Crystal & Symmetry & Case & Functional & Result \\
\hline
LiGdCl4 & I41/a & - & hybrid DFT (HSE06) & calculated E_g 5.79 eV \\
Ba3VO3(BO3) & P-1 & - & r2SCAN+U & volume 17.8 Å^3/atom \\
RbLa3O4F2 & P-3m1 & - & r2SCAN+rVV10 & magnetic moment per atom 0.00 μB/atom \\
AlSbOF6 & C2/m & - & DFT (r2SCAN) & density ρ 3.95 g/cm³; signed distance to the hull of all other phases (positive above) 34 meV/atom; cohesive energy 4.45 eV/atom \\
Pb2GaTaO6 & R3 & - & DFT (PBE) & volume 13.0 Å^3/atom \\
MnTi2Br6 & P-31m & double counting: following, kelvin: 600 & PBEsol+DMFT at 600 K, paramagnetic & paramagnetic bandgap E_g calculated with DMFT 1.1 eV; maximum persistent local moment μ_loc (one Cartesian component, paramagnetic DMFT) 4.9 μ_B; largest equal-time local moment along one axis in DMFT 4.88 μ_B \\
β1-K2ThF6 & - & - & hybrid DFT (HSE06) & calculated E_g 8.92 eV \\
M-type LuTaO4 & C2/c & - & r2SCAN, of the electrons alone, at long wavelengths & optical index n 2.098; refractive index anisotropy (Δn) 0.123 \\